Calculated properties

- MnNi7 [P4/mmm, #123]: r2SCAN max. atomic moment 3.54 μ_B, magnetization 1.15 T, absolute value of the spin polarization at E_F 73 %, lowest energy among non-FM spin configurations, referenced to FM 35 meV per magnetic atom
- GdDyC4 [Cmmm, #65]: PBEsol (remark: 4f moments left out) max. atomic moment 6.79 μ_B, magnetization 0.00 T, absolute value of the spin polarization at E_F 0.00 %, lowest energy among non-FM spin configurations, referenced to FM -5 meV per magnetic atom
- Ba2Zr3ReF20 [P1, #1]: r2SCAN (remark: the magnetic order is undecided) max. atomic moment 1.42 μ_B, magnetization 0.09 T, lowest energy among non-FM spin configurations, referenced to FM 0.0 meV per magnetic atom
- AgNiPd2O6 [C2/m, #12]: r2SCAN max. atomic moment 0.85 μ_B, magnetization 0.00 T, lowest energy among non-FM spin configurations, referenced to FM -2 meV per magnetic atom
- Er3Co2Ga9 [Immm, #71]: r2SCAN (remark: 4f moments left out) max. atomic moment 1.10 μ_B, magnetization 0.00 T, absolute value of the spin polarization at E_F 0.00 %, lowest energy among non-FM spin configurations, referenced to FM -34 meV per magnetic atom
- ThCr2Si2-type BaCo2As2 [I4/mmm, #139]: r2SCAN+rVV10 max. atomic moment 1.07 μ_B, magnetization 0.00 T, absolute value of the spin polarization at E_F 0.00 %, lowest energy among non-FM spin configurations, referenced to FM -9 meV per magnetic atom
- MnPd3Ge2 [Pnma, #62]: r2SCAN (remark: the magnetic order is undecided) max. atomic moment 3.97 μ_B, magnetization 0.51 T, absolute value of the spin polarization at E_F 25 %, lowest energy among non-FM spin configurations, referenced to FM 3 meV per magnetic atom
- UH2Br2 [C2/m, #12]: r2SCAN+rVV10 max. atomic moment 1.62 μ_B, magnetization 0.26 T
- Bi7RuSb24S48 [Cm, #8]: r2SCAN+rVV10 max. atomic moment 3.12 μ_B, magnetization 0.00 T, lowest energy among non-FM spin configurations, referenced to FM -5 meV per magnetic atom
- Mn13Ge2 [C2/m, #12]: r2SCAN (remark: the magnetic order is undecided) max. atomic moment 3.72 μ_B, magnetization 0.00 T, absolute value of the spin polarization at E_F 0.00 %, lowest energy among non-FM spin configurations, referenced to FM -170 meV per magnetic atom
- NbV3O8 [Cmmm, #65]: r2SCAN+U max. atomic moment 1.43 μ_B, magnetization 0.37 T, lowest energy among non-FM spin configurations, referenced to FM 3 meV per magnetic atom
- FeCoSi2 [P21, #4]: r2SCAN max. atomic moment 0.73 μ_B, magnetization 0.29 T, absolute value of the spin polarization at E_F 43 %, lowest energy among non-FM spin configurations, referenced to FM 24 meV per magnetic atom